Simulation summary

Crystal	Space group	Case	experiment	Theory	Remark	Result
RbCsAg2Te2	C2/m, no. 12	-	-	DFT (r2SCAN)	-	calculated E_gap 0.94 eV
TaNbCN	Imm2	-	-	hybrid DFT (HSE06)	-	calculated E_gap 0.00 eV
CoTeI	Pmmn	+1.6% uniaxial strain along [100]	-	DFT-LDA	-	electronic density of states near the Fermi level (within about 0.2 eV) 0.491 states/eV per atom; elastic strain energy 2.427 meV atom⁻¹; uniaxial stress σ (positive in tension) 1.941 GPa
KHSe	I4mm	-	-	TM	-	m_h* (harmonic average over directions) 0.957 mₑ
HgZn2SeTe2	Imm2, no. 44	+0.5% uniaxial strain along [010]	-	BEEF-vdW	-	elastic strain energy 0.122 meV atom⁻¹; uniaxial stress σ (positive in tension) 0.236 GPa
In3Al2P3As2	R3m	-	-	r2SCAN+D3(BJ)	-	m_h* (harmonic average over directions) 0.234 mₑ
SrCaIn4O8	F-43m, no. 216	on the lattice of SrCaSc4O8	-	hybrid DFT (HSE06)	-	calculated minimum direct energy gap 3.833 eV
Hf4AuN2S	P-6m2, no. 187	-	-	DFT (PBEsol)	-	bulk modulus K 200 GPa
Mn3ZnC	Pm-3m, no. 221	-2.4% biaxial strain in the (110) plane	-	hybrid DFT (HSE06)	without LO-TO splitting	highest optical phonon frequency at Γ 699 cm-1
AlIn6GaN8	P3m1, no. 156	-	-	hybrid DFT (HSE06)	-	calculated minimum direct energy gap 1.089 eV
open-framework Si (Si24)	-	+3.38% shear strain between [010] and [001]	-	GFN1-xTB (tight binding)	-	lowest zone-center optical phonon frequency (negative if imaginary) 46.75 cm-1
HgMg3Te4	Amm2	-	-	r2SCAN+D4	without LO-TO splitting	highest optical phonon frequency at Γ 283 cm-1
IrPt2Ag	Pmmm, no. 47	-	-	optB88-vdW	without LO-TO splitting	highest optical phonon frequency at Γ 182 cm-1
Hf3S2Se3Te	P3m1	-	-	DFT-LDA	-	E_f -1.42 eV/atom
Cd2SnSiAs4	I-4, no. 82	-	-	HISS	-	volume per atom 25.6 Å³/atom
Co3PdC	Pm-3m, no. 221	-	-	DFT (r2SCAN)	-	volume per atom 11.0 Å³/atom
MgZnSe2	R-3m	+2% biaxial strain in the (0001) plane	-	DFT (r2SCAN)	-	volume per atom 20.2 Å³/atom
ceria (CeO2)	-	+2% biaxial strain in the (001) plane	-	LAK	-	elastic strain energy 11.95 meV atom⁻¹; mean in-plane stress σ_∥ (positive = tensile) 7.391 GPa
PbTe	P63/mmc, no. 194	+2.4% biaxial strain in the (11-20) plane, other dimensions held	-	MACE-MPA-0 (machine-learned potential)	-	elastic strain energy 10.70 meV atom⁻¹; mean in-plane stress σ_∥ (positive = tensile) 1.882 GPa
Li2ZnGeS4	I-42m, no. 121	-	Li2ZnGeS4 (β, monoclinic, Pc): band gap = 3.49 eV	DFT-LDA	-	calculated minimum direct energy gap 2.053 eV
Ni5Ge	Cmmm, no. 65	-	-	DFT (PBEsol)	-	bulk modulus K 222 GPa
monoclinic As2Te3	-	+2% biaxial strain in the (001) plane, other dimensions held	-	r2SCAN+D4+SOC	-	elastic strain energy 4.794 meV atom⁻¹; mean in-plane stress σ_∥ (positive = tensile) 1.228 GPa
Rb2Pb2S3	C2/m, no. 12	-	-	HISS	-	m_h* (harmonic average over directions) 0.522 mₑ; G_Hill 7.65 GPa; Young's modulus (Voigt–Reuss–Hill average) 19.54 GPa; highest phonon frequency at q = 0 for the cell used in the calculation 274.2 cm-1; Hill-averaged Poisson ratio 0.278; polycrystalline longitudinal sound velocity 2.285 km/s
Na2LiO3	Cm, no. 8	-	-	hybrid DFT (HSE06)	-	calculated E_gap 3.60 eV